Task: estimate the the study of a defect (r2SCAN, against HSE06's band edges) result for the point defect Sb(Te) in wurtzite magnesium telluride [P63mc].
Answer: defect's formation energy in mid-gap, under the growth that favours it 0.82 eV

Task: estimate the the study of a defect (r2SCAN, against HSE06's band edges, with one trapped carrier's self-interaction removed) result for Na vacancy in Na3Cd2SbO6 [C2/m].
Answer: defect's formation energy in mid-gap, under the growth that favours it 1.18 eV

Q: What does the study of a defect (r2SCAN, against HSE06's band edges) give for the point defect N(O) in orthorhombic perovskite lead(II) zirconate [Pbam]?
A: The defect's formation energy in mid-gap, under the growth that favours it is 2.78 eV.

Q: What does the study of a defect (r2SCAN, against HSE06's band edges) give for the point defect Au(i) in Zn3Ta2O8 [C2/c]?
A: The defect's formation energy in mid-gap, under the growth that favours it is 2.80 eV and the mid-gap cost of interstitial Au from its element is 2.80 eV.

Task: estimate the the study of a defect (r2SCAN, against HSE06's band edges) result for the point defect H(i) in chalcopyrite zinc germanium diarsenide.
Answer: defect's formation energy in mid-gap, under the growth that favours it 1.80 eV

Task: estimate the the study of a defect (r2SCAN, against HSE06's band edges, with one trapped carrier's self-interaction removed) result for the point defect N(O) in PbLaMgTaO6 [R3].
Answer: defect's formation energy in mid-gap, under the growth that favours it 2.41 eV

Q: What does the study of a defect (r2SCAN, against HSE06's band edges, with one trapped carrier's self-interaction removed) give for Li on Zn's site in ZnBeSnSiN4 [Pc]?
A: The defect's formation energy in mid-gap, under the growth that favours it is 0.84 eV.

Q: What does the study of a defect (r2SCAN+rVV10, against HSE06's band edges) give for the point defect H(i) in NbTeSI2 [P-1]?
A: The defect's formation energy in mid-gap, under the growth that favours it is 1.70 eV and the formation energy of interstitial H⁺ at the valence-band top is 1.26 eV.

Q: What does the study of a defect (r2SCAN+rVV10, against HSE06's band edges, with one trapped carrier's self-interaction removed) give for S on Cl's site in Tl4AlBr3Cl4 [P63]?
A: The defect's formation energy in mid-gap, under the growth that favours it is 0.41 eV.

Q: What does the study of a defect (r2SCAN, against HSE06's band edges) give for the point defect H(i) in beta-lithium orthophosphate?
A: The defect's formation energy in mid-gap, under the growth that favours it is 2.39 eV.

Q: What does the study of a defect (r2SCAN+rVV10, against HSE06's band edges) give for the point defect Ge(Tl) in Mg2TlSn2As5 [P1]?
A: The defect's formation energy in mid-gap, under the growth that favours it is -0.96 eV.

Q: What does the study of a defect (r2SCAN, against HSE06's band edges) give for interstitial H in Ca2Zn2As2Te [R-3m]?
A: The defect's formation energy in mid-gap, under the growth that favours it is 1.76 eV.

Task: estimate the the study of a defect (r2SCAN+rVV10, against HSE06's band edges) result for Sb on Te's site in Mg3ZnTe4 [I-42m].
Answer: defect's formation energy in mid-gap, under the growth that favours it 0.94 eV

Q: What does the study of a defect (r2SCAN+rVV10, against HSE06's band edges) give for the point defect Be(B) in AgBS2 [I-42d]?
A: The defect's formation energy in mid-gap, under the growth that favours it is -0.27 eV.

Q: What does the study of a defect (r2SCAN, against HSE06's band edges) give for the point defect Cu(i) in X1-lanthanum monosilicate?
A: The defect's formation energy in mid-gap, under the growth that favours it is 2.10 eV and the mid-gap cost of interstitial Cu from its element is 2.10 eV.

Task: estimate the the study of a defect (r2SCAN, against HSE06's band edges) result for the point defect H(i) in Pr3ErO6 [R-3].
Answer: defect's formation energy in mid-gap, under the growth that favours it 0.89 eV

Q: What does the study of a defect (r2SCAN, against HSE06's band edges) give for interstitial H in ZnBe4PoTe4 [R3m]?
A: The defect's formation energy in mid-gap, under the growth that favours it is 1.44 eV.

Task: estimate the the study of a defect (r2SCAN, against HSE06's band edges) result for N on O's site in PbCu2O2 [C2/c].
Answer: defect's formation energy in mid-gap, under the growth that favours it 3.06 eV

Task: estimate the the study of a defect (r2SCAN, against HSE06's band edges) result for the point defect Cl(i) in Bi2W2O9 [Pbcn].
Answer: defect's formation energy in mid-gap, under the growth that favours it 3.70 eV and mid-gap cost of interstitial Cl from its element 2.50 eV

Task: estimate the the study of a defect (r2SCAN+rVV10, against HSE06's band edges, with one trapped carrier's self-interaction removed) result for Ag on Cd's site in Mg2CdTeSe2 [Cmc21].
Answer: defect's formation energy in mid-gap, under the growth that favours it 0.59 eV

Task: estimate the the study of a defect (r2SCAN, against HSE06's band edges) result for the point defect Ru(i) in Ca3Al2Ge3O12 garnet.
Answer: defect's formation energy in mid-gap, under the growth that favours it 6.64 eV and mid-gap cost of interstitial Ru from its element 6.64 eV

Task: estimate the the study of a defect (r2SCAN, against HSE06's band edges) result for Te on I's site in AgCuI2 [I-42d].
Answer: defect's formation energy in mid-gap, under the growth that favours it 0.37 eV

Task: estimate the the study of a defect (r2SCAN, against HSE06's band edges, with one trapped carrier's self-interaction removed) result for Be on Al's site in ScIn5GaAl5TeS17 [P1].
Answer: defect's formation energy in mid-gap, under the growth that favours it 0.88 eV

Q: What does the study of a defect (r2SCAN+rVV10, against HSE06's band edges) give for the point defect H(i) in NaSiB3 [R-3m]?
A: The defect's formation energy in mid-gap, under the growth that favours it is 2.33 eV.

Task: estimate the the study of a defect (r2SCAN+rVV10, against HSE06's band edges) result for the point defect Cl(S) in In2SeS2 [R3m].
Answer: defect's formation energy in mid-gap, under the growth that favours it -0.06 eV

Q: What does the study of a defect (r2SCAN+rVV10, against HSE06's band edges) give for interstitial H in B2AsP [R3m]?
A: The defect's formation energy in mid-gap, under the growth that favours it is 2.95 eV.

Task: estimate the the study of a defect (r2SCAN+rVV10, against HSE06's band edges) result for Mg on Al's site in Al4Sb2Te2Se [Cmc21].
Answer: defect's formation energy in mid-gap, under the growth that favours it 0.73 eV

Task: estimate the the study of a defect (r2SCAN+rVV10, against HSE06's band edges) result for the point defect N(Te) in Zn3BeTe4 [Pmn21].
Answer: defect's formation energy in mid-gap, under the growth that favours it 2.39 eV

Q: What does the study of a defect (r2SCAN, against HSE06's band edges) give for the point defect H(i) in CuHgSeBr [Pmma]?
A: The defect's formation energy in mid-gap, under the growth that favours it is 1.43 eV.

Task: estimate the the study of a defect (r2SCAN, against HSE06's band edges, with one trapped carrier's self-interaction removed) result for the point defect Li(Be) in Be2SeS [I-42d].
Answer: defect's formation energy in mid-gap, under the growth that favours it 0.38 eV

Q: What does the study of a defect (r2SCAN, against HSE06's band edges) give for the point defect H(i) in CuAlI4 [I-4]?
A: The defect's formation energy in mid-gap, under the growth that favours it is 2.03 eV.

Q: What does the study of a defect (r2SCAN, against HSE06's band edges) give for the point defect H(i) in aluminium antimonide [P42/mnm]?
A: The defect's formation energy in mid-gap, under the growth that favours it is 1.67 eV.